Rb3Ag3Sb2 in R-3m by r2SCAN meta-GGA => ΔH_f -0.4 eV atom⁻¹
InScY2N4 in P4mm by GGA-PBEsol => ΔH_f -1.4 eV atom⁻¹
SnAgSb in P4/nmm by GGA-PBEsol => ΔH_f 0.1 eV atom⁻¹
GaCuLaMg in F-43m by MS2 => ΔH_f -0.3 eV atom⁻¹
Ga7N2P5 in R3m by r2SCAN meta-GGA => ΔH_f -0.4 eV atom⁻¹
CsKS in F-43m by r2SCAN meta-GGA => ΔH_f -1.2 eV atom⁻¹
MoNbSi4 in C2/m by r2SCAN+D3(BJ) => ΔH_f -0.5 eV atom⁻¹
SbRhF6 in R-3 by RPA@r2SCAN (remark: doubtful: it includes the strain energy of another functional's geometry) => ΔH_f -1.9 eV atom⁻¹
Sn2S3Te in C2/m by HSE06+D3(BJ) => ΔH_f -0.5 eV atom⁻¹
ZnAgSrSi2 in I-4m2 by WC => ΔH_f -0.4 eV atom⁻¹
ZrHfSi2O8 in I-4m2 by r2SCAN meta-GGA => ΔH_f -3.4 eV atom⁻¹
B3GaAlSb5 in R3m by PET-OMAD-S (machine-learned potential) => ΔH_f 0.3 eV atom⁻¹
MgCdGe2P4 in I-4 by AM05 (remark: doubtful: it includes the strain energy of another functional's geometry) => ΔH_f -0.2 eV atom⁻¹
AgCu5Si in P4/mmm by r2SCAN+SOC => ΔH_f 0.1 eV atom⁻¹
InGa5AlSb7 in R3m by PET-MAD-S 1.6 (machine-learned potential) => ΔH_f -0.2 eV atom⁻¹
AgAlTe2 (silver aluminum telluride) in P-4m2 by LAK => ΔH_f -0.4 eV atom⁻¹